According to r2SCAN+rVV10, rutile TiO2 with 2 Y for Ti and 1 O vacancy in 8 formula units (lowest arrangement found, (101) film clamped to the lattice of SnO2, space group P1, the ideal rutile cell's axes) (remark: not checked against measurements; the film keeps a shear from its dopants' order) has a lattice constant a of 4.769 Å, a lattice constant b of 4.756 Å and a lattice constant c of 3.140 Å.

At the DFT-LDA level, Mg/Ge co-doped zinc-blende AlN (12.5% Mg and 12.5% Ge, as fractions of cation sites) (zero external stress, random alloy modelled by one Al36Mg6Ge6N48 SQS) (remark: not checked against measurements) shows a lattice constant a of 4.386 Å.

At the r2SCAN+rVV10 level, rutile TiO2 with 4 interstitial H and 1 Ti vacancy in 16 formula units (stress-free P1 cell, most stable atomic arrangement found, axes from the ideal rutile unit cell (a ≤ b)) (remark: not checked against measurements; the rutile cell can't hold a distortion that may lower it) shows a lattice constant a of 4.602 Å, a lattice constant b of 4.617 Å, a lattice constant c of 2.949 Å, a volume per formula unit of 31.33 Å³ and a largest deviation of a cell angle from 90° of 0.4 degrees.

According to r2SCAN meta-GGA, AlN, layered hexagonal, buckling suppressed by constraint, cation-site dopants Zn (16.7%) and Zr (16.7%) (-2% biaxial strain relative to the wurtzite phase's (0001) plane, one Al32Zn8Zr8N48 SQS cell) (remark: not checked against measurements) has a lattice constant a of 3.161 Å and a lattice constant c of 4.845 Å.

According to r2SCAN meta-GGA, scandium-doped, cation-deficient Zn0.67Mg0.33O, hexagonal BN-like polymorph with planarity enforced, 8.33% dopant and 4.17% compensating vacancies on cation sites (zero external stress, random alloy modelled by one Zn26Mg16Sc4O48 SQS) (remark: not checked against measurements) has a lattice constant a of 3.462 Å and a lattice constant c of 4.364 Å.

At the DFT (PBEsol) level, rs-GaN with 12.5 cation% Mg and 4.17 cation% W (zero external stress, random alloy modelled by one Ga40Mg6W2N48 SQS) (remark: not checked against measurements) shows a lattice constant a of 4.250 Å.

At the r2SCAN+rVV10 level, AlN, layered hexagonal, buckling suppressed by constraint, cation-site dopants Ca (16.7%) and Sn (16.7%) (zero external stress, random alloy modelled by one Al32Ca8Sn8N48 SQS) (remark: not checked against measurements) shows a lattice constant a of 3.466 Å and a lattice constant c of 4.422 Å.

At the r2SCAN meta-GGA level, AlN, layered hexagonal, buckling suppressed by constraint, cation-site dopants Be (8.33%) and Sn (8.33%) (zero external stress, random alloy modelled by one Al40Be4Sn4N48 SQS) (remark: not checked against measurements) shows a lattice constant a of 3.286 Å and a lattice constant c of 4.288 Å.

At the DFT (PBEsol) level, a (001) superlattice of perovskite BaTiO3 and BaZrO3 (2 and 2 cation planes in turn, stress-free, space group Pnc2, pseudocubic axes a ≤ b) (remark: not checked against measurements) shows a lattice constant a of 4.129 Å, a lattice constant b of 4.129 Å, a lattice constant c of 4.043 Å, a volume per formula unit of 68.92 Å³, a mean bond angle at the anions that join octahedra of 170.5 degrees and a largest deviation of a cell angle from 90° of 0.3 degrees.

At the r2SCAN+rVV10 level, rock-salt MgO with 1 Cd for Mg in 16 formula units (stress-free, space group Im-3m, pseudocubic axes a ≤ b ≤ c) (remark: not checked against measurements) shows a lattice constant a of 4.230 Å, a lattice constant b of 4.230 Å, a lattice constant c of 4.230 Å and a volume per formula unit of 18.92 Å³.

According to DFT (PBEsol), a superlattice of alternating (100) layers of anatase TiO2 and SiO2 (2/2 superlattice, fully relaxed, space group P2/m, axes of the ideal anatase cell) (remark: not checked against measurements) has a lattice constant a of 3.562 Å, a lattice constant b of 3.616 Å, a lattice constant c of 9.884 Å, a volume per formula unit of 31.79 Å³ and a largest deviation of a cell angle from 90° of 2.6 degrees.

According to HSE06 hybrid DFT, polar orthorhombic (Pca21) HfO2 with Sc on 9.38% of the cation sites and V on 9.38% of the cation sites (zero external stress, random alloy modelled by one Hf26Sc3V3O64 SQS) (remark: not checked against measurements) has a lattice constant a of 5.286 Å, a lattice constant b of 5.002 Å and a lattice constant c of 5.053 Å.

At the DFT (PBEsol) level, Na-substituted BaTiO3 perovskite (2 Na replacing Ba, 1 O vacancy, 8-f.u. cell) (Pm-symmetry configuration, lowest in energy of those found, stress σ = 0, pseudocubic directions with c ≥ b ≥ a) (remark: not checked against measurements) shows a lattice constant a of 3.903 Å, a lattice constant b of 3.972 Å, a lattice constant c of 4.022 Å, a volume per formula unit of 62.35 Å³, a mean bond angle at the anions that join octahedra of 170.9 degrees and a largest deviation of a cell angle from 90° of 0.2 degrees.

According to DFT-LDA, the 8-formula-unit CaTiO3 perovskite supercell with 1 Ce substituted for Ti (zero stress, P1, pseudocubic a ≤ b ≤ c) (remark: not checked against measurements) has a lattice constant a of 3.812 Å, a lattice constant b of 3.814 Å, a lattice constant c of 3.839 Å, a volume per formula unit of 55.79 Å³, a mean bond angle at the anions that join octahedra of 149.7 degrees and a largest deviation of a cell angle from 90° of 1.4 degrees.

At the DFT-LDA level, rs-AlN with 8.33 cation% In and 8.33 cation% Y (zero external stress, random alloy modelled by one Al40In4Y4N48 SQS) (remark: not checked against measurements) shows a lattice constant a of 4.165 Å.

According to DFT-LDA, polar orthorhombic (Pca21) HfO2 with Ba on 3.12% of the cation sites and Ta on 6.25% of the cation sites (stress-free, one quasi-random Hf29Ta2BaO64 cell) (remark: not checked against measurements) has a lattice constant a of 5.198 Å, a lattice constant b of 4.997 Å and a lattice constant c of 5.017 Å.

According to r2SCAN meta-GGA, rock salt GaN with Zn on 25% of the cation sites and Mo on 8.33% of the cation sites (stress-free, one quasi-random Ga32Zn12Mo4N48 cell) (remark: not checked against measurements) has a lattice constant a of 4.285 Å.

At the DFT-LDA level, rock salt Zn0.67Mg0.33O with S on 8.33% of the anion sites (zero external stress, random alloy modelled by one Zn32Mg16O44S4 SQS) (remark: not checked against measurements) shows a lattice constant a of 4.279 Å.

According to DFT-LDA, ZrO2:Sn (Pca2₁, Sn on 6.25% of cation sites) ((001)-oriented film at +2% biaxial strain, single Zr30Sn2O64 special quasirandom structure) (remark: not checked against measurements) has a lattice constant a of 5.321 Å, a lattice constant b of 5.114 Å and a lattice constant c of 4.973 Å.

At the DFT-LDA level, perovskite CaTiO3 with 4 Nd for Ca and 4 Al for Ti in 8 formula units (one quasi-random cell, stress-free, space group P1, pseudocubic axes a ≤ b ≤ c) (remark: not checked against measurements) shows a lattice constant a of 3.739 Å, a lattice constant b of 3.753 Å, a lattice constant c of 3.759 Å and a volume per formula unit of 52.74 Å³.

At the DFT (PBEsol) level, AlN, layered hexagonal, buckling suppressed by constraint, cation-site dopants Mg (8.33%) and Ti (8.33%) (-1% biaxial strain relative to the wurtzite phase's (0001) plane, one Al40Mg4Ti4N48 SQS cell) (remark: not checked against measurements) shows a lattice constant a of 3.124 Å and a lattice constant c of 4.451 Å.

At the r2SCAN+rVV10 level, polar orthorhombic (Pca21) HfO2 with Lu on 6.25% of the cation sites and compensating vacancies on 1.56% of the O sites ((111) film at +2% biaxial strain, one quasi-random Hf30Lu2O63 cell) (remark: not checked against measurements) shows a lattice constant a of 5.282 Å, a lattice constant b of 5.071 Å and a lattice constant c of 5.103 Å.

At the r2SCAN meta-GGA level, AlN, layered hexagonal, buckling suppressed by constraint, cation-site dopants Zn (8.33%) and Sn (8.33%) (zero external stress, random alloy modelled by one Al40Zn4Sn4N48 SQS) (remark: not checked against measurements) shows a lattice constant a of 3.328 Å and a lattice constant c of 4.296 Å.

According to DFT (PBEsol), Be-Ge co-doped wurtzite GaN with 4.17% Be and 4.17% Ge on the cation sites (zero external stress, random alloy modelled by one Ga44Be2Ge2N48 SQS) (remark: not checked against measurements) has a lattice constant a of 3.166 Å and a lattice constant c of 5.160 Å.